We ran HSE03 on NbVAu2 in P4/mmm (+1.5% biaxial strain in the (110) plane, other dimensions held) and found that its computed band gap is 0.00 eV.